Calculations on a neutral As self-interstitial (As_i) in Al5InAs6 (C2, #5) (calculated in a cell of 48 atoms) with PBEsol (remark: doubtful: the moment doesn't fit the electron count, so bands are partly filled on this k-mesh) yield a cell spin magnetic moment of 0.741 μ_B and a largest local spin magnetic moment μ_spin of 0.115 μ_B.
With PET-MAD-S 1.6 (machine-learned potential), we obtain for a neutral Cu vacancy defect (v_Cu) (next to 12 Cu) in Cu9Ag (P4/m, #83) (30-atom supercell, Cu-rich conditions) an energy of formation of 1.28 eV.
With r²SCAN+SOC, we obtain for a neutral interstitial N atom (N_i) in InCu4Ca (F-43m, #216) (calculated in a cell of 24 atoms) a D(E) averaged from about 0.4 eV below to about 0.4 eV above E_F of 0.375 states/eV per atom.
Calculations on Sr2SbBr (R-3m) with LDA yield a calculated lowest direct band-gap energy E_dir of 0.805 eV.
With PBEsol, we obtain for Pt replacing Pd (Pt_Pd) in AgPdMgSr (R3m, #160) (1 out of 8) a substitution energy E_sub of -0.35 eV.
With HISS, we obtain for a (100)-oriented Al3CoRu2 surface (P4/nmm, #129) (slab thickness = 10.4 Å) (remark: doubtful: it includes the strain energy of another functional's geometry) a specific surface energy of 2.69 J/m².
Calculations on Mn5BeTe6 (Cm) with HSE06 (remark: not the ground state) yield a B_0 of 43 GPa.
Calculations on W2TaTi (P-3m1, #164) with HSE06 yield a D(E) averaged from about 0.4 eV below to about 0.4 eV above E_F of 0.817 states/eV per atom.